Formula  System  Functional  Remark  Activation energy of the single wall step that crosses the defect, taken in the easier direction [eV]  Domain-wall step barrier through the defect, harder direction [eV]  Overall activation energy for the domain wall to cross the defect, easier direction [eV]  Overall energy barrier for the domain wall to pass the defect, harder direction [eV]  Barrier to domain-wall motion in the defect-free reference, same wall area [eV]
V_O point defect at the 180° DW on (010) in o-ZrO$_2$ (Pca2_1)  Pbca-like wall, tetragonal mode reversed, polar layers in registry, charge state 0, defect at (0.25, 0.75, 0.25) in the nonpolar parent cell, 3-fold coordinated O site, one defect per 54 Å² of wall, wall motion with O passing through the cation plane  LDA on r²SCAN+rVV10 geometries  not checked against measurements  0.585  0.651  0.732  0.752  0.690